Calculated properties

H_i in a-In-Ga-Zn-O (In:Ga:Zn = 2:1:1), Fermi energy at EC, chemical potential set by ½H2 by r²SCAN (remark: a learned potential made the glass; the activation energy is too high, to judge by measurements) → standard deviation over samples of the lowest formation energy plus long-range migration barrier (charge +1) 0.07 eV
gas-phase oxidative addition of SiH2Cl2 to Ir(CH2CHCH2)(CO)2 to form Ir(CH2CHCH2)(SiH2Cl)Cl(CO)2 by ωB97X-D3(BJ) (remark: the path may end in a higher isomer of the product) → Si-Cl distance (broken bond, in the product) 4.80 Å, Si-Cl Mayer bond order (broken bond, in the product) 0.12, Ir-Si Mayer bond order (new bond in the product) 0.84
cobalt metal [P63/mmc, no. 194], constant hydrostatic P = 4 GPa, tension ∥ [0001], other σij relaxed, σ and ε referenced to the state under P alone by GGA-PBEsol (remark: past the first instability in PBEsol) → transverse strain (perpendicular to the load and to [2-1-10], at 12.5% tensile strain) -2.0 %, transverse strain (perpendicular to the load and to [2-1-10], at 15% tensile strain) -2.2 %, transverse strain (perpendicular to the load and to [2-1-10], at 17.5% tensile strain) -2.6 %, transverse strain (perpendicular to the load and to [2-1-10], at 20% tensile strain) -2.8 %, transverse strain (perpendicular to the load and to [2-1-10], at 22.5% tensile strain) -3.0 %, transverse strain (perpendicular to the load and to [2-1-10], at 25% tensile strain) -3.2 %
bare MgO(100), ordered monolayer of the sulfonic acid C18H38O3S (R-SO3H → RSO3* + H*, R = octadecyl, H* on a surface anion), 3.79 molecules per nm², 1 per cell by BEEF-vdW on rev-vdW-DF2 geometries (remark: not checked against measurements) → reaction energy per molecule (from the uncoated surface and the gas, negative if favourable) -2.54 eV